Calculated properties

Cu in Fm-3m, cleavage through a sheet of interstitial H in the (111) plane, 4.52 H per nm² or 1 per 4 primitive cells of the plane, neutral cell, cut between atomic planes 2.06 Å apart; r2SCAN; energy per unit area to pull the two half-crystals rigidly apart by 0.25 Å: 0.252 J m-2; energy per unit area to pull the two half-crystals rigidly apart by 0.45 Å: 0.625 J m-2; energy per unit area to pull the two half-crystals rigidly apart by 0.65 Å: 1.009 J m-2; energy per unit area to pull the two half-crystals rigidly apart by 0.9 Å: 1.429 J m-2; energy per unit area to pull the two half-crystals rigidly apart by 1.4 Å: 2.008 J m-2; energy per unit area to pull the two half-crystals rigidly apart by 2.2 Å: 2.440 J m-2
aluminum in No. 225, cleavage along the (310) plane, fracture between adjacent planes of atoms initially 0.63 Å apart; r2SCAN; energy per unit area to pull the two half-crystals rigidly apart by 0.15 Å: 0.064 J m-2; energy per unit area to pull the two half-crystals rigidly apart by 0.3 Å: 0.217 J m-2; energy per unit area to pull the two half-crystals rigidly apart by 0.45 Å: 0.420 J m-2; energy per unit area to pull the two half-crystals rigidly apart by 0.6 Å: 0.644 J m-2; energy per unit area to pull the two half-crystals rigidly apart by 0.8 Å: 0.938 J m-2; energy per unit area to pull the two half-crystals rigidly apart by 1.05 Å: 1.253 J m-2
purple plague in No. 225, cleavage along the (100) plane, fluorite phase, cleavage between atomic layers spaced by 1.50 Å, one face ending in aluminum and the other in gold; r2SCAN; energy per unit area to pull the two half-crystals rigidly apart by 0.15 Å: 0.068 J m-2; energy per unit area to pull the two half-crystals rigidly apart by 0.3 Å: 0.202 J m-2; energy per unit area to pull the two half-crystals rigidly apart by 0.45 Å: 0.451 J m-2; energy per unit area to pull the two half-crystals rigidly apart by 0.6 Å: 0.741 J m-2; energy per unit area to pull the two half-crystals rigidly apart by 0.7 Å: 0.945 J m-2; energy per unit area to pull the two half-crystals rigidly apart by 0.8 Å: 1.148 J m-2
zinc oxide in No. 186, cleavage along the (101̄0) plane, wurtzite, cleaved across the 1.87 Å interlayer spacing, mixed Zn/O termination on both faces; r2SCAN; energy per unit area to pull the two half-crystals rigidly apart by 1.4 Å: 2.324 J m-2; energy per unit area to pull the two half-crystals rigidly apart by 1.9 Å: 2.634 J m-2; energy per unit area to pull the two half-crystals rigidly apart by 2.6 Å: 2.821 J m-2; energy per unit area to pull the two half-crystals rigidly apart by 3.6 Å: 2.898 J m-2; energy per unit area to pull the two halves far apart without relaxation: 2.918 J m-2